First-principles data

compound & theory & remark & shortest Hf–N bond length between adsorbate and surface [Å] & shortest Hf_ads–Hf_surf distance [Å] & shortest N–Hf bond length between adsorbate and surface [Å] & length of the longest Hf-N bond within the adsorbed species [Å] & intramolecular C–N bond length of the adsorbed species [Å] \\
\hline
surface-bound Hf(HN(CH$_{3}$)$_{2}$)(NH$_{2}$) on HfN (100), Hf/N-terminated & rev-vdW-DF2 & the program warned about an electronic state & 2.12 & 3.11 & 2.30 & 2.34 & 1.48 \\